hafnon (HfSiO₄), (Si(Hf) + V(Hf)) complex, charge state -4, C2 symmetry
functional: RPBE at r2SCAN's lattice
mean distance from Si to 2 O neighbours (for the defect's Si): 1.604 Å